Calculated properties

TiWB3 (Cmcm) was studied in SevenNet-0 (machine-learned potential), where its lowest q = 0 optical phonon frequency ν_opt (minus sign if imaginary) equals 52.67 cm^-1.

SnSi₂CGe₂ (Imm2) (under biaxial strain of +2.4% in the (010) plane) was studied in PW91, where its D(E) averaged from about 0.2 eV below to about 0.2 eV above EF equals 0.023 states/eV per atom.